HSE06 run on Mg4LaZn8 (space group C2/m), Zn_Mg⁰ (site 1 of 2), 26-atom cell, chemical potentials of the pure elements (remark: doubtful: it includes the strain energy of another functional's geometry) finished: formation energy = -0.03 eV